Simulation summary

formula, space group, case, functional, remark, result
amorphous indium gallium zinc oxide with an atomic ratio of In:Ga:Zn = 1:2:1, -, "In atom (neighbours O at 2.11, 2.11, 2.13 and 2.17 Å; H at 1.88 Å; nearest metal Ga at 3.06 Å; 1.88 Å from the defect) at an O vacancy holding one H (charge +1; as H on metal; the missing O was bonded to 2 In and 1 Ga; nearest metals In at 2.0 Å, In at 2.1 Å, Ga at 3.0 Å, In at 3.3 Å and Zn at 3.3 Å)", r2SCAN, "not checked against measurements; a learned potential made the glass; without the cell's charged background, about 0.2 eV higher per unit of positive charge; with the core hole its sign may differ", In 1s BE shift (initial state only) vs. mean In BE of the defect-free film 0.26 eV; initial-state In 1s core-level binding energy shift relative to the same atom in the defect-free structure 0.43 eV
"wurtzite GaN alloyed with Zn and Si at 16.7% and 16.7% of the cation sites, respectively", -, "(0001) film at +2% biaxial strain, one quasi-random Ga32Zn8Si8N48 cell", LDA, not checked against measurements, c-axis longitudinal speed of sound under open-circuit conditions 8.07 km s⁻¹
hexagonal InP, P6_3mc, IDB* configuration of the (10-10) inversion domain boundary, LDA on r2SCAN geometries, not checked against measurements, fault energy per unit area 186 mJ/m²
the gas-phase dissociation TiCl4(SMe2)⁻ → TiCl4⁻ + Me2S, -, -, ωB97M-V//ωB97X-D3(BJ), not checked against measurements; far from the other functionals, reaction energy for dissociation at 0 K 0.35 eV